DFT results

At the rev-vdW-DF2 level, loss of one H atom from adsorbed SiH3CH3 to the surface, forming SiH2CH3* and H*, on Si-terminated CoSi2(111) shows a Si-H distance in the transition state (breaking bond) of 1.69 Å, a magnitude of the transition state's imaginary frequency (rigid slab) of 335 cm-1, a net Bader charge on the adsorbate in the transition state of -0.11 e and a zero-point correction to the forward barrier of -0.06 eV.
According to r2SCAN, W at the Σ11 (113)[1-10] STGB in fcc Cu (1.18 solute atoms per nm²) (remark: this method missed its lab check) has a segregation energy from its most stable site in bulk Cu (negative if bound) (most stable site) of -0.19 eV.
According to r2SCAN, Sb-substituted Pbca Hf0.5Zr0.5O2 (antipolar orthorhombic), Sb/(all cations) = 12.5%, compensating O vacancy site fraction = 3.12% (stress-free, one quasi-random Hf14Zr14Sb4O62 cell) (remark: not checked against measurements) has a shortest edge of the pseudocubic cell of 5.081 Å, a middle edge of the pseudocubic cell of 5.135 Å and a longest edge of the pseudocubic cell of 5.265 Å.
At the r²SCAN ΔSCF on r²SCAN+rVV10 geometries level, a Cl atom (bonded to Si of the surface) of reacted AlCl3 (split into AlCl2F (with F from the slab, on F) and Cl (on Si)) on Si(100)-(2×1), with one F on each dimer atom (coverage 0.85 per nm²) (remark: not checked against measurements; other products may be lower) shows a core-level Cl 2p3/2 binding-energy shift (relative to Cl bonded to Al in gaseous AlCl3) of -1.00 eV, an initial-state part of the Cl 2p3/2 shift (relative to Cl bonded to Al in gaseous AlCl3) of 1.32 eV and a final-state (screening) part of the Cl 2p3/2 shift (relative to Cl bonded to Al in gaseous AlCl3) of -2.32 eV.
According to rev-vdW-DF2//r²SCAN+rVV10, the reaction Al(CH3)3(g) + H* → Al(CH3)2* + CH4(g) (exchange with a surface group; the two bonds swap partners) at a surface C atom at a step's edge on hydrogen-terminated 4H-SiC (0001) with bilayer-height steps (2.62 nm² cell) (remark: not checked against measurements) has an activation barrier (from the adsorbed state) of 1.79 eV, a transition-state energy (relative to the separated reactants) of 1.33 eV, a reverse barrier (from the adsorbed products) of 2.06 eV and an overall barrier (largest rise from any state to a later one, desorption included) of 1.79 eV.
According to PBEsol (partly with r²SCAN force constants) + T-matrix and Boltzmann transport, a vacancy on the Ga sublattice of monoclinic gallium oxide (tetrahedral Ga site, charge -3, no free-carrier scattering, 1e20 defects/cm³, averaged over directions) (remark: the same calculation in r2SCAN missed its lab check on dopants that give free carriers; the defect's scattering is probably a little low; the change in the bonds probably reaches beyond the atoms calculated; a lower structure may have been missed; this charge state may not be the stable one) has a lattice thermal conductivity at 300 K (free paths limited by boundaries to 20 nm) of 4.60 W/(m K), a lattice thermal conductivity at 300 K (free paths limited by boundaries to 100 nm) of 6.87 W/(m K) and a lattice thermal conductivity at 300 K (free paths limited by boundaries to 1000 nm) of 10.1 W/(m K).
At the rev-vdW-DF2 level, Ta(CH3)2 on Si-terminated TaSi2(10-12) shows a net Bader charge on the adsorbate of 0.41 e, a work function change on adsorption (one adsorbate per 1.53 nm²) of -0.33 eV and a highest harmonic wavenumber of the adsorbate of 2997 cm-1.
At the CCSD(T)//ωB97X-D3(BJ) level, the gas-phase dissociation SiF3Cl → SiF3 + Cl (remark: not checked against measurements) shows a bond dissociation energy at 0 K of 5.05 eV.
According to HSE06, polar orthorhombic (Pca21) ZrO2 with Sc on 12.5% of the cation sites and compensating vacancies on 3.12% of the O sites (stress-free, one quasi-random Zr28Sc4O62 cell, single domain, axis 1 the long one and 3 along the polarization as counted from fluorite) (remark: not checked against measurements; the polar phase is strongly distorted; functionals disagree widely) has a piezoelectric constant d33 of 0.4 pm/V and a piezoelectric constant d33,f of a clamped film (along c) of -0.61 pm/V.
At the r²SCAN+rVV10 level, the band of the antisymmetric N-H stretch of weakly hydrogen-bonded NH2 bonded to Al (one mode per cell) at the reacting site after the step N-H* + Hf(NMe2)4 → N-Hf(NMe2)3* + HNMe2 on AlN(10-10) passivated with one NH2 group on every outermost Al and one H atom on every outermost N (0.9 nm² cell) (remark: the product may have lower forms) shows a mean length of the stretching bonds of 1.013 Å and a hydrogen-bond length from H to N of 2.47 Å.
At the rev-vdW-DF2//PBE0-D3(BJ) level, the gas-phase reaction POF3 → PF3 + O (remark: not checked against measurements) shows a reaction enthalpy at 298 K of 553.6 kJ/mol.
According to ωB97M-V//ωB97X-D3(BJ), the gas-phase dissociation GaCl2(Me-amd)⁻ (rearranged) → GaCl(Me-amd) + Cl⁻ (Me-amd: N,N'-dimethylacetamidinato) (remark: not checked against measurements) has a dissociation energy at 0 K of 1.33 eV.